Calculated properties

At the r2SCAN+rVV10 level, a slab model of the antipolar orthorhombic Pbca Hf0.5Zr0.5O2 (211) surface (free-standing, 5 cation layers) (orientation given for a 10.0 Å × 5.2 Å × 5.1 Å cell, alternating hafnium and zirconium planes, biaxial strain ε = +1.5%, bare surfaces) (remark: not checked against measurements; it may have no barrier to the lower form; only metastable) shows an eff. coordination no., cation layer 1 from the higher-vacuum-level side of 5.6, an eff. coordination no., cation layer 2 from the higher-vacuum-level side of 6.8, an eff. coordination no., cation layer 3 from the higher-vacuum-level side of 6.8, an eff. coordination no., cation layer 4 from the higher-vacuum-level side of 6.8 and an eff. coordination no., cation layer 5 from the higher-vacuum-level side of 5.6.
According to r2SCAN+rVV10, an unsupported 6-cation-layer slab model of the (100) surface of cubic fluorite CeO2 (Fm-3m) (bare slab subjected to a biaxial strain of -2%) (remark: not checked against measurements) has an effective CN in cation plane 1, numbered from the surface inward and averaged over both faces of 5.4, an effective CN in cation plane 2, numbered from the surface inward and averaged over both faces of 7.6 and an effective CN in cation plane 3, numbered from the surface inward and averaged over both faces of 7.9.